{"formula": "SrCaCuGa", "sg": "Amm2", "xc": "PET-OMat-S (machine-learned potential)", "formation energy per atom [eV/atom]": -0.3}
{"formula": "PbHgTe2", "sg": "Pmn2_1", "case": "P = 1 GPa", "xc": "vdW-DF2", "minimum optical phonon frequency ω_min at the Γ point (imaginary modes negative) [1/cm]": 11.93}
{"formula": "Na2HfZr3N6", "sg": "Cm", "xc": "DFT (PBEsol)", "polycrystalline transverse sound velocity [km s⁻¹]": 3.721, "θ_D^el [K]": 527.1}
{"formula": "InBiO2", "sg": "C2/m", "xc": "HLE17", "average DOS within approximately ±0.4 eV of the Fermi level [states/eV per atom]": 0.140}